Computed values

At the HSE06 on r²SCAN geometries level, a Zn atom (neighbours O at 1.91, 1.96, 1.96 and 2.19 Å; nearest metal Ga at 2.69 Å; 2.92 Å from the defect) at an O vacancy (charge +1; the missing O was bonded to 1 In, 1 Ga and 2 Zn; nearest metals Zn at 2.1 Å, Ga at 2.2 Å, In at 2.4 Å, Zn at 2.9 Å and Zn at 2.9 Å) in low-density amorphous structure of InGaZnO4 at 4.75 grams per cubic centimetre (remark: a learned potential made the glass; this form is never the stable one in HSE06) shows a l = 0 component of the spin population in the atom's PAW augmentation sphere of 0.004 electrons, a p-electron spin moment of the atom within its PAW sphere of 0.004 electrons and an on-site d spin population (PAW sphere) of 0.002 electrons.